Calculated properties

Formula  Case  Theory  Remark  Result
Si dangling bond (backed by three O) with P in place of the Si near the interface of SiO2 on Si0.5Ge0.5(001) strained to Si  3.2 angstroms inside the SiO2 (amorphous) from interface 2  HSE  one site in one model; not checked against measurements  passivation reaction energy (negative if exothermic) exchanging atoms with black P and Si (Fermi level at mid-gap of Si0.5Ge0.5) 0.84 eV
SiO2 on pseudomorphic Si0.75Ge0.25(110) with the in-plane lattice constant of Si  Si dangling bond (backed by three Si, a centre of the Pb family) with P in place of the Si near the interface, 0.8 angstroms inside the Si0.75Ge0.25 from interface 2  r²SCAN  one site in one model; not checked against measurements  passivation reaction energy (negative if exothermic) exchanging atoms with black P and Si (Fermi level at mid-gap of Si0.75Ge0.25) -1.42 eV